Calculated properties

AuGaAl in R3̄m, Ag_Au center, substituted fraction x = 1/8
functional: DFT (PBEsol)
density of states within about 0.4 eV of the Fermi level: 0.281 states/eV per atom

SnSi₅Ge₅C in Pm, neutral C_Ge center (site 1 of 5), supercell of 24 atoms
functional: r2SCAN meta-GGA
density of states within about 0.4 eV of the Fermi level: 0.163 states/eV per atom

ordered Ta₀.₂₅Nb₀.₇₅Se₂ in P2/m
functional: WC
density of states within about 0.4 eV of the Fermi level: 0.639 states/eV per atom

Al3GaAs4 in Pm-3m
functional: r2SCAN meta-GGA
density of states within about 0.4 eV of the Fermi level: 0.376 states/eV per atom

Mg₃Bi in Pm3̄m
functional: DFT (PBE)
density of states within about 0.4 eV of the Fermi level: 0.384 states/eV per atom

Sr6Ca3La5 in Pm
functional: WC
density of states within about 0.4 eV of the Fermi level: 1.494 states/eV per atom
energy of mixing from Sr3Ca4 and Sr3La4 in the R3m structure: 44.33 meV/atom

C14 ScMn₂
functional: RPBE
density of states within about 0.4 eV of the Fermi level: 1.125 states/eV per atom

ordered Si₀.₅Ge₀.₂₅Sn₀.₂₅ in P3m1, Bi_Sn center, doped with 11.1% bismuth
functional: DFT-LDA
density of states within about 0.4 eV of the Fermi level: 0.136 states/eV per atom

tantalum disulphide in R3̄m, Cl_S center (site 2 of 2), substituted fraction x = 1/16
functional: PBE+D3(BJ)
density of states within about 0.4 eV of the Fermi level: 0.460 states/eV per atom

delta-titanium(III) nitride, Nb_Ti center, doped with 3.7% niobium
functional: r2SCAN meta-GGA
density of states within about 0.4 eV of the Fermi level: 0.406 states/eV per atom

bcc Fe in Im-3m
functional: DFT (PBE)
density of states within about 0.4 eV of the Fermi level: 0.934 states/eV per atom
spin polarisation near the Fermi level: 30.94 %
largest spin moment on one atom: 2.171 μB
expt.: ordered moment = 2.2 μB (bcc, for Fe, 0 K, neutron diffraction)

Ni2Cu in P-3m1
functional: DFT (PBE)
density of states within about 0.4 eV of the Fermi level: 1.209 states/eV per atom
spin polarisation near the Fermi level: -56.91 %
largest spin moment on one atom: 0.551 μB